formula; method; result
P42/mnm MnF2(100) on P3221 SiO2(10-11), fit 2; r2SCAN+rVV10; shortest distance across the interface 1.59 Å
P-6m2 MoC(10-10) on Pm-3m BaSnO3(110), fit 2; r2SCAN+rVV10; "shortest distance across the interface 1.36 Å; dipole-induced potential shift at the interface 0.691 eV"
cubic Li₂S (110)/cubic PbTiO₃ (110); r2SCAN+rVV10; "shortest distance across the interface 1.91 Å; dipole-induced potential shift at the interface 0.827 eV"
hexagonal LaZn₅ (101̄0)/cubic Ge (110), coincidence cell 3; r2SCAN+rVV10; "shortest distance across the interface 2.54 Å; dipole-induced potential shift at the interface -1.34 eV"
body-centered cubic W (110)/hexagonal BeO (112̄0); r2SCAN+rVV10; "shortest distance across the interface 2.21 Å; dipole-induced potential shift at the interface 1.37 eV"
CdI2-type PdTe₂ (0001)/hexagonal MoTe₂ (0001), coincidence cell 2; r2SCAN+rVV10; "shortest distance across the interface 3.60 Å; dipole-induced potential shift at the interface 0.292 eV"
cubic Cu₃TaS₄ (110)/cubic SiC₂N₄ (110); r2SCAN+rVV10; shortest distance across the interface 1.91 Å
Fm-3m NbN(100) on Fm-3m NaF(100); r2SCAN+rVV10; "shortest distance across the interface 2.31 Å; dipole-induced potential shift at the interface 2.60 eV"
P4132 Ta3Al2C(100) on P-421m AgYTe2(001); r2SCAN+rVV10; "shortest distance across the interface 2.40 Å; dipole-induced potential shift at the interface -0.0531 eV"
TiSi₂ (010) [Cmcm]/rhombohedral ScBO₃ (101̄4); r2SCAN+rVV10; "shortest distance across the interface 2.00 Å; dipole-induced potential shift at the interface 0.842 eV"
CsCl-type VTc (110)/rhombohedral InF₃ (101̄4); r2SCAN+rVV10; "shortest distance across the interface 1.95 Å; dipole-induced potential shift at the interface -2.67 eV"
B1 KF (100)/SiO₂ (001) [P4₃2₁2]; r2SCAN+rVV10; shortest distance across the interface 1.61 Å
rutile-type RuO₂ (101)/monoclinic SrNb₂O₆ (101); r2SCAN+rVV10; "shortest distance across the interface 1.95 Å; dipole-induced potential shift at the interface -0.0689 eV"
cubic YPt₃ (100)/NaCl-type LiI (100), coincidence cell 2; r2SCAN+rVV10; "shortest distance across the interface 2.68 Å; dipole-induced potential shift at the interface 1.81 eV"
face-centered cubic Pt (111)/trigonal Te (101̄0); r2SCAN+rVV10; "shortest distance across the interface 2.55 Å; dipole-induced potential shift at the interface 1.23 eV"
cubic ZrC (100)/B2 TlCl (100); r2SCAN+rVV10; "shortest distance across the interface 2.76 Å; dipole-induced potential shift at the interface 0.831 eV"
hexagonal Sm (0001)/cubic BP (110); r2SCAN+rVV10; "shortest distance across the interface 2.48 Å; dipole-induced potential shift at the interface -2.12 eV"
B1 KF (100)/orthorhombic Bi₂SiO₅ (100); r2SCAN+rVV10; "shortest distance across the interface 2.30 Å; dipole-induced potential shift at the interface -2.89 eV"
hexagonal WN (0001)/B3 AlSb (110); r2SCAN+rVV10; "shortest distance across the interface 2.59 Å; dipole-induced potential shift at the interface 1.14 eV"
tetragonal Ba₂Nb₅O₉ (001)/cubic BAs (100); r2SCAN+rVV10; "shortest distance across the interface 3.01 Å; dipole-induced potential shift at the interface -3.77 eV"
face-centered cubic Al (111)/antifluorite K₂Te (111), coincidence cell 2; r2SCAN+rVV10; "shortest distance across the interface 3.24 Å; dipole-induced potential shift at the interface 2.34 eV"
Fm-3m Ag(110) on F-43m CdS(110); r2SCAN+rVV10; "shortest distance across the interface 2.52 Å; dipole-induced potential shift at the interface -0.915 eV"
tetragonal Ti₅Se₄ (100)/orthorhombic AlGaN₂ (010) [wurtzite (10-10)]; r2SCAN+rVV10; "shortest distance across the interface 2.03 Å; dipole-induced potential shift at the interface -1.16 eV"
fcc Cu (100)/skutterudite CoSb₃ (110); r2SCAN+rVV10; shortest distance across the interface 2.32 Å
Fm-3m Ni(110) on P63mc AlN(11-20), fit 3; r2SCAN+rVV10; "shortest distance across the interface 1.96 Å; dipole-induced potential shift at the interface 0.0398 eV"
cubic TiN (100)/tetragonal ZnF₂ (100); r2SCAN+rVV10; "shortest distance across the interface 2.03 Å; dipole-induced potential shift at the interface -1.54 eV"
full-Heusler Co₂FeAl (111)/trigonal MgBr₂ (0001); r2SCAN+rVV10; "shortest distance across the interface 2.58 Å; dipole-induced potential shift at the interface 1.21 eV"
tetragonal TiSb₂ (112)/cubic BP (111)A, coincidence cell 3; r2SCAN+rVV10; shortest distance across the interface 2.24 Å
TaN (101̄1) [P6̄2m]/cubic ZrO₂ (110); r2SCAN+rVV10; "shortest distance across the interface 1.90 Å; dipole-induced potential shift at the interface 1.42 eV"
D019 Ti₃Al (0001)/matlockite-type NdOCl (001); r2SCAN+rVV10; "shortest distance across the interface 2.39 Å; dipole-induced potential shift at the interface 0.727 eV"
Fm-3m AcH2(111) on Fm-3m NaBr(100), fit 3; r2SCAN+rVV10; "shortest distance across the interface 2.39 Å; dipole-induced potential shift at the interface 0.294 eV"
Fm-3m TaC(100) on P42/mnm ZnSb2O6(100); r2SCAN+rVV10; "shortest distance across the interface 2.00 Å; dipole-induced potential shift at the interface -2.50 eV"